Computed values

Calculations on intergranular diffusion of Ni along the Σ5 (210)[001] symmetrical tilt boundary in fcc Cu with PBEsol (remark: the same calculation in r2SCAN missed its lab check) yield a substitutional Ni energy relative to the most stable Ni site there of 0.00 eV, an E(Ni_Cu + V_Cu pair) − E(most stable Ni state there) of 0.46 eV and a ΔE of the Ni interstitial or interstitialcy vs. the most stable Ni configuration there of 0.31 eV.